Calculated properties

Formula; Space group; System; Functional; Remark; Displacement d_max of the most displaced host atom [Å]
Sr₂Sc₂O₅; C2/m, No. 12; V_{O}⁰ center (4-fold site), simulation box of 36 atoms; HSE06 hybrid DFT; -; 0.200
La₆RhZn₂; P-62m, No. 189; Oᵢ⁰ center, simulation box of 27 atoms; r2SCAN meta-GGA; -; 0.434
Ra₂LaOsO₆; Fm-3m, No. 225; Cuᵢ⁰ center, simulation box of 30 atoms; r2SCAN meta-GGA; not the ground state; 0.424
Au3GaAl2; P21/m; neutral Ga interstitial, 24-atom cell; r2SCAN meta-GGA; -; 2.409